According to DFT-HSE06, C on Si's site next to interstitial Cu in α-quartz SiO2 (space group P3221) (remark: C_Si–Cu_i(-2) can rearrange into a lower defect; the host may rearrange around C_Si–Cu_i(-2); some electrons of C_Si–Cu_i(-2) may be the host's own; C_Si–Cu_i can rearrange into a lower defect; the host may rearrange around Cu_i(-1)) has a complex binding energy (positive = bound) for C_Si (q = 0) + Cu_i (q = -1) + e⁻ -> (C_Si-Cu_i) (q = -2) of 2.06 eV.
At the DFT-HSE06 level, a Sb interstitial in indium aluminum antimonide (InAl4Sb5) (space group Imm2, no. 44) (remark: further charges may be stable) shows a transition level (1+/1-) above Ev of 0.79 eV and a transition level (1+/1-) below Ec of 0.81 eV.